Computed values

[PBEsol] Hg3STe2 in I-4m2: minimum optical phonon frequency ω_min at the Γ point (imaginary modes negative) = 15.71 1/cm
[PET-OMAD-S+D3(BJ) (machine-learned potential)] K5LiSb2 in R-3m, No. 166: minimum optical phonon frequency ω_min at the Γ point (imaginary modes negative) = 39.21 1/cm
[SevenNet-l3i5 (machine-learned potential)] Au3Ag2In in P-6m2, No. 187: minimum optical phonon frequency ω_min at the Γ point (imaginary modes negative) = 22.87 1/cm
[PBEsol] Ba2Pt6SiAs in R-3m, No. 166: minimum optical phonon frequency ω_min at the Γ point (imaginary modes negative) = 46.95 1/cm